FeO₄Os [Cmmm] (axis: c) was studied in PBE, intrinsic part, bands filled at 300 K, where its anomalous Hall conductivity equals 101 S/cm and its anomalous Nernst conductivity equals 0.55 A/(m K).